Simulation summary

[r²SCAN] BaPt3In2 (P6/mmm): density = 11.54 g/cm³, cohesive energy = 4.64 eV/atom, states at Fermi level = 0.277 per eV per atom
[r²SCAN] ScTi2N2 (C2/m, #12): density = 4.59 g/cm³, energy above competing phases = 90 meV/atom, cohesive energy = 6.25 eV/atom, states at Fermi level = 0.48 per eV per atom
[r²SCAN+U] 6H-Ba3CoSb2O9: density = 6.59 g/cm³, energy above competing phases = -45 meV/atom
[r²SCAN+rVV10] Zr3GaO (Pnma, #62): density = 7.06 g/cm³, energy above competing phases = 48 meV/atom, cohesive energy = 6.26 eV/atom, states at Fermi level = 0.51 per eV per atom
[r²SCAN+D4] orthorhombic Bi2Se3 (Pnma): density = 7.56 g/cm³, energy above competing phases = 12 meV/atom; vs measured: Bi2Se3 (R-3m): density = 7.27 g/cm³ (solid at its melting point)
[r²SCAN] ScZnIn (P6_3mc, #186): density = 6.21 g/cm³, energy above competing phases = -40 meV/atom, cohesive energy = 3.11 eV/atom, states at Fermi level = 0.18 per eV per atom
[r²SCAN] Fe3Al2Ge (P-3m1, #164): density = 6.67 g/cm³, energy above competing phases = 132 meV/atom, cohesive energy = 4.24 eV/atom, states at Fermi level = 0.67 per eV per atom
[r²SCAN+rVV10] Pb2Tb2O7 (Fd-3m, #227): density = 9.26 g/cm³, energy above competing phases = -53 meV/atom
[r²SCAN] CaNiF6 (R-3, #148): density = 3.46 g/cm³, energy above competing phases = -95 meV/atom, cohesive energy = 4.18 eV/atom
[r²SCAN+rVV10] Ni2TiSn (Fm-3m, #225): density = 8.53 g/cm³, energy above competing phases = 44 meV/atom, cohesive energy = 5.01 eV/atom, states at Fermi level = 0.57 per eV per atom; vs measured: density = 8.35 g/cm³ (AlCu2Mn type, powder, X-ray density)
[r²SCAN] Y4MgN3 (P6_3/mmc, #194): density = 4.77 g/cm³, cohesive energy = 5.52 eV/atom, states at Fermi level = 0.308 per eV per atom
[r²SCAN] Co5Al6 (P-3m1, #164): density = 5.64 g/cm³, energy above competing phases = 65 meV/atom, cohesive energy = 4.55 eV/atom, states at Fermi level = 0.46 per eV per atom